Simulation summary

Within VASP (HSE06, coarse mesh), AlGaIn₂Sb₄ with −0.7% applied strain is found to have a radiative coefficient B of 1.48 10⁻¹⁰ cm³/s, a log10 of the direct electron-electron-hole Auger recombination coefficient of -29.31 cm⁶/s, a log10 of the direct hhe Auger coefficient of -29.42 cm⁶/s and a lowest indirect valley (X or L) energy above the direct valley of -0.0430 eV. Ga₃InAs₄ with +2% applied strain was studied in golden rule on k·p from HSE with spin-orbit coupling, exact exchange interpolated by composition, where its radiative coefficient B equals 1.31 10⁻¹⁰ cm³/s. GaSb with −2% applied strain was studied in VASP (mBJ), where its radiative coefficient B equals 1.94 10⁻¹⁰ cm³/s, its log10 of the direct hhe Auger coefficient equals -28.33 cm⁶/s and its lowest indirect valley (X or L) energy above the direct valley equals 0.0231 eV. GaIn₃As₃P with −2% applied strain was studied in golden rule on k·p from HSE with spin-orbit coupling, exact exchange interpolated by composition, where its radiative coefficient B equals 0.974 10⁻¹⁰ cm³/s. Within VASP (mBJ), GaIn₃Sb₄ with −0.3% applied strain is found to have a radiative coefficient B of 0.180 10⁻¹⁰ cm³/s, a log10 of the direct hhe Auger coefficient of -26.26 cm⁶/s and a lowest indirect valley (X or L) energy above the direct valley of 0.306 eV. GaInSb2 at −1.1% strain was studied in VASP (HSE06, coarse mesh), where its radiative coefficient B equals 1.03 10⁻¹⁰ cm³/s, its log10 of the direct electron-electron-hole Auger recombination coefficient equals -26.74 cm⁶/s and its lowest indirect valley (X or L) energy above the direct valley equals 0.277 eV.